[MACE-MPA-0 (machine-learned potential)] TiCuAl4 in I4/mmm, Zn substitutional on Cu (Zn_Cu), 1 in 4: substitution energy E_sub = 0.10 eV